At the r²SCAN+rVV10 level, Eu2MgH2O2 [I4/mmm] shows a net moment of 2.00 μB per atom.
At the r²SCANh level, LiLuMo2O8 (lithium lutetium molybdenum oxide) [I-4m2] shows a theoretical band gap of 4.66 eV. When LiLuMo2O8 (scheelite-type, I41/a) is measured, the band gap is 3.58 eV.
According to r²SCAN+U, FeGe2TaO8 [Pm] has a density of 6.85 g/cm³.
At the HSEsol level, Ba2ZnSe3 [Pnma] shows a volume of 28.9 Å³ per atom.
At the DFT (r2SCAN) level, Sc3Hg4C (scandium mercury carbide) [P21/m] shows a volume of 20.3 Å³ per atom.
According to r²SCAN+rVV10, ScOCl [Pmmn] has a density of 2.90 g/cm³ and a cohesive energy of 6.12 eV/atom.
According to DFT (r2SCAN), LiHf2Zr3Ga3 [P63/mcm] has a density of 8.19 g/cm³, an energy above competing phases of 57 meV/atom, a cohesive energy of 4.88 eV/atom and a states at Fermi level of 0.73 per eV per atom.
At the DFT (PBE) level, ScRe2O6 [P21/c] shows a volume of 11.4 Å³ per atom.
According to r²SCAN+U, LiVO2(SO4) [Pna21] (remark: the crystal is unstable) has an oxidation limit against Li of 3.88 V and a reduction limit against Li of 6.40 V.
At the hybrid DFT (HSE06) level, Sr2SnS4 (strontium tin sulfide) [Ama2] shows a theoretical least direct gap of 3.60 eV.
At the DFT (PBE) level, intermetallic Mg3Au2In3Ga [I4mm] shows a volume of 21.6 Å³ per atom.
At the DFT (PBE) level, SrCO3 [P21/m] shows a net moment of 0.00 μB per atom.